Computed values

hexagonal VGe2(0001) slab [#180], terminated by VGe2 over VGe2 by r2SCAN meta-GGA -> work function φ 4.31 eV
hexagonal InPtSc(11-21) slab [#189], terminated by Pt over In by r2SCAN meta-GGA -> work function φ 4.29 eV
orthorhombic InSr(1 3 1) slab [#43], terminated by Sr over Sr and In by r2SCAN meta-GGA -> work function φ 2.83 eV
YbNi2B2C [I4/mmm], (001) surface, ending in YbC over B by r2SCAN meta-GGA -> work function φ 3.15 eV
cubic Al18Ti2Mg3(1 0 0) slab [#227], terminated by 2 Al over 4 Al by r2SCAN meta-GGA -> work function φ 4.23 eV
ZnGeAs2 [R3m], (01-12) surface, ending in half a plane of Zn over Ge by r2SCAN meta-GGA -> work function φ 4.13 eV
SrCoRuO6 [P312], (10-11) surface, ending in 2 O over Ru by r²SCAN+U -> work function φ 5.55 eV
cubic Sn2Sc6C(1 0 0) slab [#225], terminated by Sc2Sn2 over Sc4C by r2SCAN meta-GGA -> work function φ 3.37 eV
YPdSi2 [Pnma], (100) surface, ending in 2 Pd over Y by r2SCAN meta-GGA -> work function φ 3.73 eV
cubic CdCu4Yb(1 1 0) slab [#216], terminated by YbCu2Cd over 2 Cu by r2SCAN meta-GGA -> work function φ 3.29 eV
antiperovskite PdMn3N(1 1 0) slab, terminated by 2 Mn over MnPdN by r2SCAN meta-GGA -> work function φ 3.86 eV
SrPt4Ag [F-43m], (111) surface, ending in half a plane of Ag over Pt by r2SCAN meta-GGA -> work function φ 3.91 eV
LuCu2Si2 [I4/mmm], (001) surface, ending in Si over Lu by r2SCAN meta-GGA -> work function φ 5.04 eV
Sc4Pd3Zn [P4/mmm], (100) surface, ending in 4 Sc over Pd3Zn by r2SCAN meta-GGA -> work function φ 3.54 eV
hexagonal Bi3Sr5(10-10) slab [#193], terminated by SrBi over Sr by r²SCAN+rVV10 -> work function φ 2.75 eV
hexagonal AlNiHo(0001) slab [#189], terminated by Ho3Ni over Ni2Al3 by r2SCAN meta-GGA -> work function φ 3.26 eV
Ti2NbC2 [C2/c], (101) surface, ending in Ti2NbC2 over Ti2NbC2 by r2SCAN meta-GGA -> work function φ 3.30 eV
ScTa4C4 [I4/m], (310) surface, ending in Ta over ScTa2C4 by r2SCAN meta-GGA -> work function φ 3.61 eV
Sr6Ga5N [R-3c], (10-11) surface, ending in Ga over Ga, Sr, SrGa (out of Sr2Ga) and Sr by r2SCAN meta-GGA -> work function φ 2.91 eV
Y5Ge2O12 [C2/m], (100) surface, ending in YGe2O4 over 4 O by r2SCAN meta-GGA -> work function φ 2.66 eV
rhombohedral Sn2TeSe(10-11) slab [#160], terminated by half a layer of Se over Te by r²SCAN+rVV10 -> work function φ 5.02 eV
tetragonal Ga2NiZr(1 1 0) slab [#107], terminated by half a layer of Ni2Ga4 over Zr by r2SCAN meta-GGA -> work function φ 4.34 eV
monoclinic VNb2Se4(2 0 -1) slab [#12], terminated by Se over Se and Nb by r2SCAN meta-GGA -> work function φ 4.67 eV
tetragonal Pt3PdCa2Ge4(1 1 2) slab [#115], terminated by PtGe over Ca2PdPtGe2 by r2SCAN meta-GGA -> work function φ 4.09 eV